Relaxed structures from a DFT study of the reaction Ge-O + CH3OH → Ge-OCH3 + H-O of one molecule with one Ge-O bond in amorphous GeO2

They can include metastable forms, forms that only their symmetry keeps from distorting, and reference structures, such as a clean host or a free molecule. Many lattices were held, and may come from another functional. Learned potentials proposed many of the starting structures, and made any amorphous part.

A cell of the film with the gas or its products, at a minimum along the reaction's path (1 C, 36 Ge, 4 H and 73 O atoms), relaxed in r2SCAN+rVV10:
114
Lattice="11.4426 -0.0676 -0.373 -0.0677 12.4195 0.459 -0.3731 0.459 12.6983" pbc="T T T"
O 3.678 7.676 0.312
O 5.647 12.306 0.395
O 9.886 7.947 0.453
H 3.98 11.098 0.495
Ge 9.591 11.498 0.53
Ge 10.866 1.666 0.721
O 0.832 2.708 0.681
O 3.323 10.501 0.912
O 9.451 2.692 0.968
O 6.122 6.989 1.222
Ge 7.423 5.813 1.304
O 10.826 10.646 1.453
O 7.039 4.161 1.643
O 8.422 12.225 1.614
O 0.929 6.209 1.739
O 1.699 8.975 1.752
Ge 6.683 12.4 1.834
Ge 8.056 2.785 2.04
O 6.771 1.572 2.106
Ge 9.426 7.958 2.148
O 11.315 0.785 2.201
O 8.591 6.439 2.466
O 8.518 9.412 2.457
Ge 1.027 7.666 2.73
Ge 3.132 10.692 2.708
O 3.937 12.265 2.831
O 6.251 11.061 2.867
O 10.903 7.985 3.06
O 3.896 9.252 3.333
Ge 0.011 11.528 3.261
H 4.464 1.488 3.494
O 8.775 3.018 3.624
O 1.642 11.004 3.573
C 4.02 0.505 3.657
Ge 7.367 9.959 3.65
H 3.006 0.62 4.051
O 6.47 8.564 4.141
O 1.894 7.528 4.258
O 10.641 10.835 4.287
O 6.82 4.885 4.582
Ge 4.785 8.457 4.589
O 4.675 6.71 4.808
H 4.572 12.367 4.831
Ge 8.044 3.712 5.046
O 7.965 10.713 5.112
O 0.549 5.45 5.487
O 9.604 0.425 5.633
Ge 9.575 11.156 5.619
O -0.082 2.766 5.687
Ge 6 5.963 5.691
Ge 1.125 7.074 5.786
O 7.222 2.388 5.854
Ge 11.033 4.263 6.047
O 9.281 4.505 6.023
O 11.165 7.885 5.991
O 0.979 0.227 6.149
Ge 11.068 1.207 6.185
O 4.49 9.205 6.156
O 7.186 7.078 6.351
O 5.311 5.081 7.049
O 2.422 7.284 6.965
O 1.943 10.059 7
O 10.076 10.267 7.045
Ge 3.183 8.84 7.268
Ge 6.474 2.074 7.388
O 4.723 2.284 7.383
Ge 10.594 8.642 7.453
O 6.773 0.372 7.678
Ge 1.761 11.627 7.749
O 10.901 1.61 7.898
Ge 7.572 7.405 8.031
O 0.175 4.398 8.086
O 9.294 7.642 8.064
O 3.336 12.29 8.129
Ge 3.629 1.43 8.449
O 2.199 2.418 8.479
O 6.611 8.8 8.481
O 6.977 3.276 8.591
Ge 6.012 4.761 8.631
Ge 0.57 2.89 8.912
O 3.756 8.882 8.924
O 7.117 6.06 9.088
O 0.295 8.801 9.172
O 0.835 11.579 9.227
O 8.386 11.022 9.429
Ge 5.346 9.137 9.639
Ge 6.901 11.921 9.641
O 4.604 4.629 9.677
O 4.221 1.128 10.08
O 5.575 10.831 10.066
Ge 0.651 10.161 10.253
O 7.038 0.751 10.433
O 0.336 3.086 10.621
O 8.613 8.433 10.605
Ge 9.053 10.13 10.782
O 10.745 10.487 10.936
O 5.466 8.136 11.07
Ge 5.566 1.346 11.182
O 2.084 10.259 11.276
Ge 4.438 4.185 11.375
O 10.3 6.155 11.636
O 5.734 3.019 11.699
O 2.986 3.243 11.736
Ge 1.3 3.719 11.941
Ge 8.989 7.283 11.886
O 1.498 5.456 11.992
O 0.768 8.248 12.046
O 10.133 0.96 12.132
O 8.318 10.892 12.187
O 4.553 5.621 12.341
O 7.63 6.292 12.323
Ge 4.747 7.363 12.467
Ge 0.432 6.661 12.666
Ge 2.035 9.317 12.786

A cell of the film after the reaction (1 C, 36 Ge, 4 H and 73 O atoms), relaxed in r2SCAN+rVV10:
114
Lattice="11.4426 -0.0676 -0.373 -0.0677 12.4195 0.459 -0.3731 0.459 12.6983" pbc="T T T"
O 3.688 7.705 0.331
O 5.64 12.323 0.39
O 9.887 7.941 0.453
H 3.973 11.116 0.506
Ge 9.588 11.494 0.528
Ge 10.855 1.666 0.713
O 0.822 2.707 0.673
O 3.312 10.529 0.931
O 9.438 2.69 0.956
O 6.116 6.985 1.226
Ge 7.415 5.809 1.303
O 10.825 10.645 1.452
O 7.029 4.157 1.638
O 8.419 12.223 1.611
O 0.93 6.2 1.729
O 1.678 8.971 1.749
Ge 6.679 12.401 1.826
Ge 8.049 2.784 2.036
O 6.77 1.567 2.112
Ge 9.426 7.948 2.148
O 11.296 0.788 2.197
O 8.585 6.432 2.466
O 8.524 9.405 2.453
Ge 1.024 7.656 2.725
Ge 3.16 10.73 2.726
O 6.245 11.042 2.833
O 3.972 12.296 2.869
O 10.902 7.965 3.062
O 3.885 9.27 3.348
Ge 0.016 11.533 3.254
H 4.51 1.49 3.568
O 8.771 3.025 3.618
Ge 7.366 9.959 3.635
O 1.656 11.04 3.559
C 4.081 0.498 3.715
H 3.075 0.589 4.137
O 6.47 8.572 4.146
O 1.894 7.522 4.253
O 10.668 10.826 4.289
O 6.813 4.887 4.58
Ge 4.784 8.467 4.593
O 4.672 6.719 4.804
H 4.656 12.346 4.856
Ge 8.039 3.716 5.04
O 7.968 10.743 5.078
O 0.548 5.446 5.482
O 9.612 0.418 5.622
Ge 9.581 11.151 5.605
O -0.082 2.761 5.681
Ge 5.993 5.967 5.689
O 7.223 2.389 5.85
Ge 1.125 7.07 5.782
Ge 11.029 4.259 6.039
O 9.279 4.505 6.017
O 11.167 7.881 5.992
O 0.988 0.224 6.152
Ge 11.072 1.202 6.179
O 4.493 9.205 6.165
O 7.181 7.079 6.352
O 5.304 5.082 7.045
O 2.424 7.279 6.96
O 1.944 10.053 7.005
O 10.054 10.253 7.034
Ge 3.184 8.833 7.272
Ge 6.466 2.075 7.38
O 4.716 2.278 7.36
Ge 10.589 8.636 7.452
O 6.767 0.375 7.68
Ge 1.762 11.621 7.755
O 10.897 1.605 7.89
Ge 7.569 7.403 8.033
O 0.172 4.392 8.079
O 9.292 7.632 8.066
O 3.337 12.281 8.137
Ge 3.63 1.43 8.439
O 2.198 2.414 8.469
O 6.613 8.802 8.486
O 6.961 3.273 8.59
Ge 6.003 4.763 8.628
Ge 0.568 2.883 8.903
O 3.758 8.872 8.929
O 7.11 6.058 9.087
O 0.291 8.798 9.172
O 0.829 11.569 9.228
O 8.385 11.027 9.431
Ge 5.347 9.139 9.642
Ge 6.899 11.926 9.643
O 4.592 4.637 9.671
O 4.231 1.143 10.068
O 5.574 10.833 10.065
Ge 0.648 10.153 10.259
O 7.043 0.755 10.436
O 0.334 3.074 10.612
O 8.605 8.432 10.606
Ge 9.047 10.129 10.782
O 10.74 10.478 10.939
O 5.466 8.141 11.075
Ge 5.57 1.362 11.177
O 2.075 10.27 11.291
Ge 4.427 4.194 11.369
O 10.294 6.154 11.631
O 5.732 3.036 11.693
O 2.981 3.241 11.733
Ge 1.293 3.712 11.932
Ge 8.985 7.281 11.886
O 1.489 5.45 11.978
O 0.782 8.238 12.032
O 10.125 0.957 12.126
O 8.312 10.887 12.189
O 4.531 5.631 12.336
O 7.623 6.294 12.323
Ge 4.74 7.371 12.471
Ge 0.429 6.656 12.656
Ge 2.024 9.32 12.795

A cell of the film with the gas or its products, at a minimum along the reaction's path (1 C, 36 Ge, 4 H and 73 O atoms), relaxed in r2SCAN+rVV10:
114
Lattice="11.4426 -0.0676 -0.373 -0.0677 12.4195 0.459 -0.3731 0.459 12.6983" pbc="T T T"
O 5.883 -0.032 -0.136
Ge 0.847 6.24 0.43
Ge 9.694 11.549 0.581
Ge 10.912 1.689 0.713
O 0.949 2.637 0.755
O 9.996 7.911 0.751
O 9.495 2.778 0.887
H 10.436 4.327 0.935
O 3.045 10.064 0.886
O 6.025 7.006 1.175
Ge 6.87 0.035 1.307
Ge 7.355 5.864 1.295
O 11.082 4.934 1.356
O 7.009 4.185 1.543
O 10.935 10.771 1.521
O 8.541 12.262 1.685
Ge 8.064 2.855 1.967
O 1.605 6.545 2.039
O 6.83 1.612 2.066
O 11.207 0.89 2.266
Ge 9.404 7.823 2.401
O 8.342 6.447 2.624
Ge 2.639 10.128 2.589
O 8.681 9.39 2.66
O 6.252 11.117 2.746
H 11.06 3.406 2.789
O 1.168 9.222 2.792
H 1.193 4.286 2.926
C 0.116 4.422 2.975
O 1.995 11.679 3.135
Ge 0.988 7.58 3.296
Ge 0.217 11.686 3.268
H 11.288 5.04 3.401
O 10.752 7.412 3.438
O 8.835 3.134 3.516
O 3.962 9.444 3.474
Ge 7.412 10.125 3.623
O 6.539 8.823 4.348
O 11.11 10.929 4.417
O 6.819 4.846 4.562
O 4.773 6.781 4.649
Ge 4.846 8.541 4.656
O 1.966 7.483 4.75
O 8.19 11.168 4.783
Ge 8.144 3.776 4.985
O 11.2 2.601 5.449
Ge 9.758 11.068 5.541
Ge 5.977 5.95 5.62
O 7.426 2.392 5.79
O 0.928 5.163 5.786
O 9.382 4.66 5.887
O 1.25 0.371 6.191
Ge 11.062 4.195 6.171
Ge 1.325 6.804 6.236
O 4.573 9.091 6.298
Ge 11.219 1.112 6.378
O 7.16 7.018 6.355
O 9.77 12.559 6.449
O -0.221 7.426 6.73
O 9.753 9.748 6.688
O 5.148 5.095 6.916
O 2.063 9.997 7.112
Ge 6.563 2.104 7.272
O 4.797 2.214 7.256
O 2.582 7.181 7.399
Ge 10.448 8.383 7.523
Ge 3.302 8.785 7.452
O 6.962 0.433 7.591
Ge 1.907 11.627 7.739
Ge 7.478 7.354 8.045
O 11.055 1.569 8.079
O 0.074 4.366 8.244
O 9.203 7.377 8.223
O 3.421 12.251 8.327
Ge 3.722 1.486 8.439
O 6.973 3.393 8.419
O 2.286 2.481 8.463
Ge 5.832 4.748 8.5
O 6.775 8.899 8.47
Ge 0.678 2.911 9.036
O 0.684 11.569 8.999
O 6.743 6.135 9.092
O 3.948 8.886 9.068
O 0.072 8.805 9.244
O 8.549 11.085 9.443
O 4.454 4.399 9.532
Ge 7.08 12.027 9.571
Ge 5.55 9.27 9.662
O 5.725 10.984 9.986
O 4.335 1.278 10.066
Ge 0.56 10.242 10.124
O 7.199 0.872 10.343
O 0.502 3.204 10.733
O 8.77 8.532 10.749
Ge 9.153 10.232 10.847
O 2.115 10.109 10.903
O 10.844 10.632 10.984
Ge 5.72 1.413 11.124
O 5.797 8.418 11.168
Ge 4.529 4.181 11.285
O 5.879 3.093 11.617
O 10.48 6.339 11.715
O 3.099 3.354 11.885
O 4.928 5.699 11.999
Ge 9.148 7.404 12.043
O 10.171 1.015 12.111
Ge 1.416 3.829 12.093
Ge 4.895 7.418 12.281
O 8.397 10.949 12.258
O 1.572 5.54 12.379
O 7.769 6.403 12.412
O 3.268 7.934 12.436
Ge 2.165 9.275 12.45
O 0.661 8.392 12.523

A cell of the film with the gas or its products, at a minimum along the reaction's path (1 C, 36 Ge, 4 H and 73 O atoms), relaxed in r2SCAN+rVV10:
114
Lattice="11.4426 -0.0676 -0.373 -0.0677 12.4195 0.459 -0.3731 0.459 12.6983" pbc="T T T"
O 5.872 12.347 0.333
Ge 9.728 11.561 0.608
Ge 10.881 1.729 0.734
Ge 1.028 6.156 0.742
O 9.935 7.944 0.69
O 0.934 2.653 0.762
O 9.384 2.676 0.831
O 2.978 10.074 0.906
O 11.099 5.22 1.124
O 6.13 6.982 1.179
Ge 7.428 5.801 1.292
O 6.992 4.151 1.572
O 10.97 10.78 1.551
O 8.578 12.225 1.745
Ge 6.836 12.406 1.794
Ge 8.041 2.803 1.974
O 6.804 1.559 2.095
O 11.215 0.931 2.284
O 1.921 6.512 2.279
H 10.754 3.655 2.416
Ge 9.484 7.775 2.384
O 8.445 6.378 2.599
Ge 2.633 10.143 2.625
C -0.062 4.608 2.746
O 8.749 9.318 2.742
O 6.291 11.036 2.731
H 0.984 4.318 2.843
O 1.191 9.196 2.832
H 11.089 5.173 3.211
O 2.002 11.694 3.175
Ge 0.223 11.734 3.29
O 10.84 7.379 3.414
Ge 1.115 7.571 3.415
O 8.814 3.074 3.527
O 3.97 9.443 3.485
Ge 7.445 10.067 3.642
O 6.536 8.801 4.389
O 11.127 10.979 4.443
O 6.826 4.844 4.572
O 4.761 6.769 4.666
Ge 4.835 8.532 4.678
O 8.194 11.148 4.792
O 1.985 7.605 4.934
Ge 8.141 3.756 4.982
O 11.226 2.567 5.447
Ge 5.969 5.936 5.63
Ge 9.762 11.066 5.551
O 0.934 5.177 5.724
O 7.418 2.388 5.814
O 9.398 4.631 5.867
Ge 11.086 4.181 6.12
O 1.254 0.349 6.27
Ge 1.321 6.778 6.332
O 4.546 9.059 6.326
Ge 11.219 1.102 6.414
O 7.146 7.004 6.378
O 11.181 7.249 6.436
O 9.774 12.529 6.511
O 9.771 9.709 6.659
O 5.143 5.08 6.931
O 2.042 9.984 7.173
Ge 6.565 2.099 7.298
O 4.798 2.213 7.301
O 2.553 7.159 7.525
Ge 10.415 8.351 7.536
Ge 3.283 8.766 7.491
O 6.95 0.421 7.608
Ge 1.911 11.608 7.816
O 11.062 1.588 8.11
Ge 7.436 7.357 8.066
O 0.122 4.376 8.189
O 9.157 7.388 8.269
O 6.981 3.394 8.439
O 3.433 12.239 8.377
Ge 3.735 1.475 8.488
O 2.303 2.473 8.541
Ge 5.824 4.737 8.517
O 6.735 8.902 8.492
Ge 0.688 2.941 9.044
O 6.72 6.131 9.118
O 3.929 8.935 9.102
O 0.728 11.56 9.118
O 0.046 8.78 9.247
O 8.578 11.111 9.463
O 4.456 4.38 9.557
Ge 7.095 12.034 9.594
Ge 5.532 9.278 9.705
O 4.361 1.262 10.108
O 5.762 10.981 10.057
Ge 0.546 10.18 10.165
O 7.227 0.9 10.342
O 0.467 3.348 10.721
O 8.665 8.56 10.766
Ge 9.127 10.239 10.879
O 2.066 9.914 10.972
O 10.84 10.522 11.05
Ge 5.754 1.403 11.156
O 5.742 8.398 11.2
Ge 4.53 4.161 11.31
H 10.17 5.526 11.289
O 10.468 6.449 11.384
O 5.882 3.084 11.659
O 3.091 3.324 11.884
O 4.888 5.683 12.035
Ge 9.108 7.41 12.016
O 10.212 1.016 12.136
Ge 1.424 3.826 12.116
Ge 4.888 7.397 12.347
O 8.399 10.99 12.282
O 1.59 5.543 12.405
O 7.831 6.291 12.391
O 3.275 7.907 12.642
Ge 2.114 9.197 12.568
O 0.631 8.27 12.77

A cell of the film after the reaction (1 C, 36 Ge, 4 H and 73 O atoms), relaxed in r2SCAN+rVV10:
114
Lattice="11.4426 -0.0676 -0.373 -0.0677 12.4195 0.459 -0.3731 0.459 12.6983" pbc="T T T"
O 5.879 12.343 0.323
Ge 9.738 11.564 0.6
Ge 10.883 1.732 0.731
O 9.931 7.943 0.696
O 0.941 2.65 0.766
O 9.388 2.68 0.827
Ge 1.031 6.158 0.754
O 2.987 10.057 0.917
O 11.104 5.219 1.135
O 6.134 6.982 1.168
Ge 7.428 5.797 1.279
O 10.977 10.78 1.544
O 6.99 4.147 1.559
O 8.586 12.228 1.735
Ge 6.844 12.4 1.784
Ge 8.04 2.801 1.966
O 6.807 1.553 2.088
O 11.213 0.931 2.28
O 1.925 6.523 2.29
H 10.764 3.651 2.423
Ge 9.482 7.765 2.389
O 8.44 6.37 2.595
Ge 2.635 10.142 2.634
O 6.303 11.027 2.719
C -0.054 4.604 2.755
O 8.763 9.311 2.763
H 0.993 4.316 2.85
O 1.19 9.206 2.867
H 11.097 5.167 3.222
O 2.006 11.701 3.164
Ge 0.227 11.735 3.286
O 10.838 7.368 3.42
Ge 1.113 7.574 3.428
O 8.81 3.077 3.519
O 3.972 9.458 3.505
Ge 7.452 10.067 3.645
O 6.54 8.807 4.399
O 11.136 10.991 4.444
O 6.816 4.84 4.568
O 4.762 6.769 4.657
Ge 4.839 8.531 4.683
O 8.204 11.16 4.784
Ge 8.138 3.759 4.974
O 1.978 7.598 4.951
O 11.182 2.559 5.462
Ge 5.965 5.934 5.627
Ge 9.768 11.054 5.55
O 0.945 5.154 5.737
O 7.423 2.39 5.812
O 9.392 4.649 5.849
Ge 11.071 4.181 6.123
O 1.256 0.367 6.277
Ge 1.322 6.759 6.345
O 4.551 9.045 6.335
Ge 11.21 1.096 6.431
O 7.144 6.998 6.378
O 11.176 7.201 6.464
O 9.761 9.659 6.609
O 9.784 12.487 6.553
O 5.129 5.085 6.926
O 2.045 9.993 7.161
Ge 6.556 2.106 7.289
O 4.789 2.221 7.292
O 2.549 7.161 7.537
Ge 10.409 8.334 7.534
Ge 3.277 8.769 7.491
O 6.942 0.427 7.601
Ge 1.914 11.615 7.812
O 11.061 1.584 8.128
Ge 7.426 7.359 8.066
O 0.098 4.374 8.196
O 9.146 7.387 8.279
O 6.972 3.402 8.429
O 3.434 12.248 8.377
Ge 3.731 1.485 8.486
O 2.297 2.481 8.546
Ge 5.811 4.74 8.512
O 6.727 8.905 8.487
Ge 0.681 2.946 9.051
O 6.701 6.136 9.117
O 3.918 8.952 9.102
O 0.733 11.56 9.114
O 0.042 8.787 9.237
O 8.573 11.109 9.455
O 4.446 4.376 9.554
Ge 7.093 12.039 9.585
Ge 5.526 9.287 9.701
O 4.364 1.271 10.103
O 5.759 10.99 10.05
Ge 0.544 10.182 10.161
O 7.231 0.904 10.334
O 0.469 3.373 10.724
O 8.666 8.562 10.768
Ge 9.124 10.241 10.873
O 2.06 9.914 10.977
O 10.836 10.527 11.043
Ge 5.758 1.405 11.15
O 5.739 8.412 11.198
Ge 4.532 4.161 11.307
H 10.197 5.545 11.251
O 10.488 6.463 11.393
O 5.886 3.085 11.653
O 3.095 3.327 11.889
O 4.907 5.686 12.018
Ge 9.115 7.412 12.016
O 10.22 1.02 12.129
Ge 1.43 3.83 12.124
Ge 4.89 7.399 12.337
O 8.401 10.995 12.277
O 1.6 5.544 12.424
O 7.841 6.286 12.383
O 3.271 7.894 12.622
Ge 2.116 9.191 12.57
O 0.63 8.275 12.791

A cell of the film after the gas was taken out (36 Ge and 72 O atoms), relaxed in r2SCAN+rVV10:
108
Lattice="11.4426 -0.0676 -0.373 -0.0677 12.4195 0.459 -0.3731 0.459 12.6983" pbc="T T T"
O 5.918 0.063 -0.05
O 9.986 7.961 0.672
Ge 9.773 11.534 0.689
Ge 10.992 1.739 0.836
O 0.955 2.78 0.804
O 2.995 10.289 0.788
O 9.556 2.752 0.982
Ge 7.382 5.881 1.32
O 6.031 7.001 1.256
Ge 6.923 0.106 1.381
O 7.093 4.2 1.59
O 10.97 10.697 1.67
O 8.589 12.258 1.755
O 0.896 6.07 1.943
Ge 8.171 2.898 2.062
O 1.514 8.733 2.128
O 6.931 1.657 2.182
Ge 9.377 7.956 2.319
O 8.563 9.481 2.512
Ge 2.664 10.002 2.5
O 8.442 6.495 2.577
O -0.064 0.963 2.733
O 6.229 11.214 2.815
Ge 0.884 7.418 3.072
O 4.044 9.327 3.299
O 10.757 7.759 3.366
O 1.957 11.34 3.38
Ge 0.216 11.665 3.402
O 8.922 3.2 3.616
Ge 7.372 10.149 3.613
O 6.56 8.774 4.275
O 1.896 7.448 4.507
O 11.052 10.896 4.516
O 6.856 4.87 4.6
Ge 4.865 8.497 4.579
O 4.762 6.742 4.665
O 8.145 11.108 4.844
Ge 8.145 3.773 5.066
O 11.259 2.635 5.428
O 0.724 5.291 5.619
Ge 9.698 11.094 5.626
Ge 5.971 5.941 5.653
O 7.38 2.382 5.815
O 9.798 0.235 5.949
Ge 1.233 6.906 6.049
O 9.338 4.601 6.069
O 1.239 0.376 6.182
Ge 11.061 4.214 6.156
O 11.204 7.61 6.189
O 4.547 9.144 6.178
Ge 11.219 1.148 6.35
O 7.1 7.072 6.379
O 9.712 9.883 6.885
O 5.173 5.067 6.953
O 2.063 10.018 7.062
O 2.54 7.213 7.183
Ge 6.556 2.079 7.313
O 4.794 2.185 7.282
Ge 3.298 8.792 7.346
Ge 10.447 8.43 7.514
O 6.96 0.412 7.651
Ge 1.898 11.63 7.724
O 11.07 1.596 8.054
Ge 7.494 7.351 8.062
O 0.214 4.394 8.189
O 9.23 7.357 8.164
O 3.408 12.227 8.354
Ge 3.738 1.452 8.476
O 2.323 2.467 8.507
O 6.956 3.353 8.482
Ge 5.854 4.739 8.543
O 6.794 8.879 8.547
Ge 0.71 2.919 9.021
O 3.95 8.822 8.964
O 0.681 11.532 8.984
O 6.809 6.107 9.11
O 0.115 8.751 9.225
O 8.55 11.09 9.509
O 4.46 4.476 9.578
Ge 7.066 12.003 9.634
Ge 5.502 9.243 9.669
O 5.7 10.953 10.011
O 4.374 1.259 10.096
Ge 0.61 10.191 10.1
O 7.206 0.843 10.41
O 0.497 3.163 10.726
O 8.821 8.53 10.724
O 2.181 10.06 10.865
Ge 9.21 10.234 10.884
O 10.912 10.603 10.972
Ge 5.743 1.448 11.171
O 5.629 8.403 11.199
Ge 4.511 4.207 11.323
O 5.889 3.144 11.619
O 10.379 6.212 11.807
O 3.101 3.324 11.899
Ge 9.105 7.387 12.029
Ge 1.417 3.808 12.069
O 1.587 5.554 12.144
O 4.773 5.712 12.127
O 10.322 0.983 12.277
O 0.691 8.363 12.299
O 8.503 10.963 12.312
O 7.67 6.474 12.379
Ge 4.818 7.433 12.404
Ge 2.151 9.359 12.485
O 3.242 8.028 12.793
Ge 0.5 6.714 12.872

A cell of the film with the gas or its products, at a minimum along the reaction's path (1 C, 36 Ge, 4 H and 73 O atoms), relaxed in r2SCAN+rVV10:
114
Lattice="11.8712 0.3366 -0.1429 0.3368 11.5012 -0.1644 -0.1429 -0.1642 11.8324" pbc="T T T"
O 8.309 4.531 -0.145
O 2.369 9.716 -0.145
Ge 3.238 8.218 0.11
O 5.562 3.649 0.189
O 3.162 2.161 0.406
O 10.446 2.785 0.466
O 7.356 9.889 0.55
Ge 9.002 5.951 0.669
O 4.86 8.568 0.678
Ge 11.933 11.306 0.847
O 7.75 1.947 0.886
O 1.103 3.624 1.233
O 10.245 11.632 1.16
O 2.465 7.258 1.335
Ge 6.481 2.992 1.492
O 7.666 6.754 1.473
O 0.858 0.711 1.58
Ge 1.924 2.09 1.64
Ge 11.285 3.914 1.557
O 10.33 5.374 1.704
O 4.829 5.835 1.919
O 12.124 9.934 1.954
Ge 8.716 1.099 2.076
O 9.345 8.878 2.224
Ge 7.851 9.784 2.226
O 5.461 1.96 2.466
O 7.162 4.243 2.524
Ge 6.505 5.852 2.493
Ge 3.455 6.678 2.661
O 8.065 11.437 2.791
Ge 10.902 9.187 2.984
O 11.636 3.198 3.134
O 2.7 1.92 3.202
O 11.448 7.548 3.286
O 6.596 9.327 3.337
O 9.05 2.201 3.376
O 4.12 8.064 3.509
O 2.191 5.852 3.587
Ge 4.306 2.385 3.71
O 4.365 4.111 4.098
O 6.57 6.587 4.083
Ge 5.715 8.126 4.223
Ge 10.411 2.802 4.294
Ge 0.974 6.829 4.399
H 7.376 0.754 4.521
O 10.561 10.097 4.47
O 1.689 8.405 4.767
O 9.889 4.311 5.017
O 4.788 1.603 5.207
H 7.782 10.264 5.266
O 7.149 3.539 5.413
O 7.303 0.828 5.498
O 10.956 1.666 5.511
H 6.138 10.898 5.568
O 3.929 6.276 5.749
Ge 3.942 4.52 5.771
O 0.307 6.086 5.847
C 7.198 11.021 5.789
O 5.524 8.55 5.918
O 2.274 4.052 6.028
Ge 6.031 2.414 6.227
Ge 8.593 4.143 6.186
Ge 10.461 9.826 6.211
Ge 1.775 9.145 6.339
O 2.365 10.787 6.254
O 9.362 8.477 6.546
O 4.963 3.72 6.921
Ge 1.136 4.998 6.945
O 8.336 5.731 6.858
Ge 4.416 7.534 6.859
O 12.037 9.47 6.888
H 7.372 10.963 6.857
O 9.869 11.307 6.973
Ge 10.137 1.465 7.073
O 9.025 2.825 7.311
O 2.98 8.391 7.405
Ge 9.103 7.11 7.627
O 6.49 1.592 7.707
O 2.091 1.699 7.652
O 0.079 3.813 7.679
Ge 2.526 0.025 7.933
O 1.997 5.936 8.159
O 5.257 6.75 8.155
O 4.517 11.063 8.19
O 11.281 1.572 8.4
Ge 0.724 2.395 8.52
O 10.598 6.695 8.461
O 7.987 7.496 8.915
O 1.933 11.056 9.207
Ge 7.017 2.068 9.293
O 6.481 3.738 9.435
Ge 6.332 7.28 9.42
O 0.796 8.369 9.463
Ge 1.615 6.81 9.62
O 3.968 1.84 9.706
Ge 4.726 0.278 9.888
O 8.675 2.031 9.913
O 5.938 8.895 9.947
O 10.399 4.278 9.991
O 6.418 0.647 10.144
O 1.264 2.827 10.132
Ge 10.717 6.003 10.082
Ge 1.229 9.865 10.26
O 3.64 4.43 10.387
O 3.141 7.181 10.412
Ge 5.405 4.498 10.591
O 0.536 5.864 10.646
Ge 2.928 2.833 10.697
O 6.041 6.133 10.728
O 11.713 10.888 10.941
Ge 9.335 3.252 10.953
O 4.706 10.919 11.214
O 9.649 6.773 11.271
Ge 5.694 9.511 11.57

A cell of the film with the gas or its products, at a minimum along the reaction's path (1 C, 36 Ge, 4 H and 73 O atoms), relaxed in r2SCAN+rVV10:
114
Lattice="11.8712 0.3366 -0.1429 0.3368 11.5012 -0.1644 -0.1429 -0.1642 11.8324" pbc="T T T"
O 8.311 4.479 -0.147
O 2.289 9.698 -0.121
Ge 3.184 8.22 0.137
O 5.569 3.612 0.183
O 10.487 2.746 0.341
O 3.203 2.254 0.441
O 7.351 9.757 0.515
Ge 9.001 5.88 0.697
O 4.805 8.564 0.706
O 7.765 1.894 0.937
Ge 11.973 11.292 0.919
O 1.083 3.61 1.255
O 1.026 0.633 1.383
O 2.442 7.239 1.365
Ge 6.436 2.9 1.485
Ge 11.258 3.821 1.519
O 7.676 6.674 1.523
Ge 1.939 2.089 1.635
O 10.113 0.303 1.748
O 10.291 5.26 1.759
O 4.824 5.807 1.89
O 9.42 8.859 2.135
O 0.313 9.546 2.118
Ge 8.657 1.074 2.211
Ge 7.883 9.693 2.184
O 5.413 1.884 2.474
O 7.102 4.151 2.54
Ge 6.482 5.779 2.506
Ge 3.467 6.65 2.66
O 8.011 11.338 2.748
O 11.593 2.977 3.044
Ge 10.931 9.159 2.983
O 2.651 1.921 3.223
O 11.45 7.513 3.322
O 6.697 9.15 3.325
O 8.933 2.293 3.45
O 4.15 8.014 3.529
O 2.219 5.809 3.593
Ge 4.269 2.331 3.732
O 4.406 4.069 4.075
O 6.533 6.464 4.119
Ge 5.747 8.045 4.248
Ge 10.42 2.727 4.287
H 7.633 3.226 4.426
Ge 1.002 6.793 4.396
O 10.542 10.067 4.46
O 1.705 8.374 4.768
O 10.027 4.286 5.018
H 8.044 10.619 5.016
H 6.318 11.002 5.021
O 4.641 1.595 5.275
O 7.291 3.623 5.268
O 7.298 1.099 5.439
O 10.923 1.605 5.526
C 7.276 11.227 5.494
Ge 4.091 4.474 5.774
O 0.398 5.995 5.836
O 3.966 6.229 5.769
O 5.553 8.511 5.932
Ge 6.089 2.215 6.189
O 2.453 3.966 6.159
Ge 8.739 4.202 6.197
Ge 10.429 9.81 6.201
Ge 1.748 9.101 6.349
O 2.297 10.756 6.31
O 9.303 8.489 6.557
H 7.227 10.989 6.56
O 5.28 3.739 6.808
O 8.36 5.752 6.845
Ge 4.421 7.511 6.866
O 11.994 9.38 6.866
Ge 1.252 4.948 6.951
O 9.855 11.281 7
Ge 10.083 1.445 7.085
O 8.972 2.832 7.287
O 2.975 8.359 7.399
O 2.034 1.649 7.696
O 0.123 3.808 7.655
Ge 9.08 7.145 7.662
O 6.37 1.508 7.792
Ge 2.45 -0.023 8.001
O 2.023 5.932 8.184
O 5.244 6.723 8.175
O 4.426 11.004 8.294
O 11.201 1.616 8.427
Ge 0.687 2.39 8.548
O 10.575 6.73 8.482
O 7.958 7.467 8.955
O 1.789 11.041 9.244
Ge 6.948 2.039 9.329
O 6.471 3.732 9.45
Ge 6.296 7.275 9.45
O 0.739 8.343 9.483
Ge 1.593 6.8 9.634
O 3.901 1.829 9.717
O 8.632 1.997 9.878
O 10.329 4.279 9.886
Ge 4.666 0.278 9.952
O 5.868 8.885 9.956
Ge 10.699 5.987 10.08
O 1.232 2.842 10.158
O 6.342 0.677 10.269
Ge 1.113 9.841 10.308
O 3.64 4.442 10.389
O 3.106 7.186 10.439
Ge 5.402 4.492 10.608
O 0.521 5.821 10.639
Ge 2.902 2.861 10.709
O 6.035 6.126 10.762
Ge 9.322 3.229 10.885
O 11.584 10.806 11.033
O 9.666 6.716 11.322
O 4.66 10.907 11.28
Ge 5.65 9.49 11.591
